Simulation summary

DFT (PBEsol) run on MgCu2Ge (Fm-3m) (remark: without LO-TO splitting) finished: top optical phonon = 270 cm⁻¹
DFT (PBEsol) run on AlB2-type lutetium diboride (remark: without LO-TO splitting) finished: top optical phonon = 703 cm⁻¹